| formula | space group | case | method | remark | result |
|---|---|---|---|---|---|
| LaPd2SbP | P4/nmm | (100) surface, 4.5 Å film | LDA | - | work function φ 4.57 eV |
| CGe6Si | R3m, no. 160 | (11-20) facet, 5.7-Å-thick slab | r²SCAN | - | work function φ 4.83 eV |
| LaPt2TiZn | I-4m2, no. 119 | (100) facet, 4.0-Å-thick slab | MACE-MPA-0 (machine-learned potential) | - | γ_surf 1.18 J m⁻² |
| Pb4Sn4S4TeSe3 | Cm | - | r²SCAN | doubtful: the cells may differ in a second way, such as a distortion that only some of them made, so their differences needn't come from the stated change | volumetric mass density 6.631 g/cc; mean nearest-neighbour distance 2.837 Å; mean interatomic distance between selenium and its 6 nearest neighbouring atoms 3.079 Å; mean interatomic distance between tellurium and its 6 nearest neighbouring atoms 3.177 Å |
| YInGaN3 | P21 | - | GGA-PBEsol | - | lowest zone-centre optic mode frequency (negative when imaginary) 106.9 cm⁻¹ |
| YNi3Zn2 | Cmmm | neutral Y interstitial, 36-atom cell | r²SCAN | - | electronic density of states near the Fermi level (within about 0.4 eV) 0.615 states/eV per atom |
| LaCu2F6 | C2/m | (110) surface, 3.7 Å film | HSE06 | - | E_vac − E_VBM 4.90 eV |
| Cu2S3Si | Fdd2, no. 43 | sulfur-site iodine (site 3 of 3), 1 out of 12 | GGA-PBEsol | - | substitution energy 1.98 eV |